Calculated properties

According to TASK on r2SCAN geometries, Sc-substituted AlN (P63mc, Al-site dopant fraction 2.78%, dopant concentration 1.3×10²¹ cm⁻³) (periodically doped with neutral impurities, r2SCAN cell parameters from before doping, excluding SOC) (remark: not checked against measurements) has a zone-folding-corrected conduction-band group velocity relative to the undoped band's, at the Fermi level that one electron per dopant would give of 0.90, an unfolded CB spectral weight at EF assuming 1 e⁻ per dopant of 63 %, a Sc-projected weight of the conduction band at the EF expected for one electron per dopant of 16 % and a projected weight of the undoped conduction band on the atom to be replaced, at the level one electron per dopant would reach of 1.7 %. At the LAK on r2SCAN geometries level, BAs (F-43m) with Se replacing 1.56% of the As atoms (5.7×10²⁰ cm⁻³) (periodically doped with neutral impurities, r2SCAN cell parameters from before doping, excluding SOC) (remark: not checked against measurements) shows a carrier group velocity at the Fermi surface divided by that of the pristine host band, corrected for the array's zone folding of 0.94, a retained spectral weight (unfolded band, Fermi surface) of 78 %, a relative Se weight in the band's Fermi-surface states of 6.3 % and a replaced-atom character of the undoped band at the Fermi surface of 0.9 %.